Task: estimate the r2SCANh result for trigonal AlIn$_{5}$B$_{2}$N$_{8}$ (space group P3m1, No. 156) (at 3 GPa).
Answer: calculated smallest direct gap 0.809 eV

Q: What does DFT-HSE06 give for tetragonal ZrSc$_{2}$As$_{3}$ (space group I4/mmm, No. 139) (on the lattice of Sc2TiAs3)?
A: The calculated band gap is 0.00 eV.

Task: estimate the GFN1-xTB (tight binding) result for Mo4S6TeSe (space group Pm) (remark: doubtful: it relaxed to a cell whose proportions differ from the given one's by over 8%).
Answer: calculated smallest direct gap 0.936 eV

Task: estimate the PBEsol+DMFT result for orthorhombic RuW$_{2}$ (space group Cmcm, No. 63).
Answer: largest lasting moment of a d shell in the paramagnet 0.076 μB, largest instantaneous moment of a d shell 1.536 μB and mass enhancement of the quasiparticles 1.064